Calculated properties

With r2SCAN+U, we obtain for MgCrTi2O6 (space group P1) a mass density of 4.36 g/cm3 and an E_hull (compound itself excluded from the hull) of 28 meV atom⁻¹.
With r2SCAN+U+rVV10, we obtain for LiMoO₂ (space group R3̄m, #166) a mass density of 5.61 g/cm3 and an E_hull (compound itself excluded from the hull) of -34 meV atom⁻¹.